r²SCAN run on SnGe11 [C222, no. 21], neutral Va_{Ge} center (site 1 of 5), periodic cell with 24 atoms finished: mean outward shift of the defect site's first shell of neighbours = -0.131 Å, largest shift of a host atom = 0.236 Å
HSE06 run on Hf2TiGeO8 [P2, no. 3], neutral Ge_{Hf} center (site 2 of 2), periodic cell with 36 atoms finished: mean outward shift of the defect site's first shell of neighbours = -0.130 Å, largest shift of a host atom = 0.216 Å
r²SCAN+D3(BJ) run on Nb2W2S7Te [P3m1], neutral S-on-W antisite (site 2 of 2), 36-atom cell finished: mean outward shift of the defect site's first shell of neighbours = 0.078 Å
r²SCAN run on Ti5VAu2 [P-4m2], neutral Au-on-V antisite, 32-atom cell finished: mean outward shift of the defect site's first shell of neighbours = 0.036 Å, largest shift of a host atom = 0.152 Å
r²SCAN run on hexagonal ditantalum nitride [P-31m, no. 162], neutral Va_{N} center (site 1 of 2), periodic cell with 27 atoms finished: mean outward shift of the defect site's first shell of neighbours = -0.005 Å, largest shift of a host atom = 0.021 Å
r²SCAN run on HgZn7Se8 [Pm, no. 6], neutral Va_{Zn} center (site 7 of 7), periodic cell with 32 atoms finished: mean outward shift of the defect site's first shell of neighbours = -0.085 Å, largest shift of a host atom = 0.154 Å
PBEsol run on TlZnCl3 [C2/m, no. 12], neutral Va_{Zn} center, periodic cell with 30 atoms finished: mean outward shift of the defect site's first shell of neighbours = 0.165 Å, largest shift of a host atom = 0.581 Å
r²SCAN run on Ti5Ge2Si [Fmmm, no. 69], neutral Si_{Ti} center (11-fold site), periodic cell with 32 atoms finished: mean outward shift of the defect site's first shell of neighbours = 0.003 Å, largest shift of a host atom = 0.195 Å